bilayer of α-In2Se3 (fourfold side up) on α-In2Se3 (fourfold side down) with its upper layer shifted 5/12 of the cell's long diagonal from AbBcA AcBbA stacking, at +1% biaxial strain, sites lettered from the bottom, anions in capitals, AbBcA BaCcB is at 1/3; r²SCAN+rVV10 (remark: not checked against measurements); energy referenced to the AbBcA BaCcB stacking order 12.18 meV per unit cell; interlayer spacing d (between the facing atomic planes) 3.107 Å; dipole potential step (upper vacuum relative to lower vacuum) 18.3 mV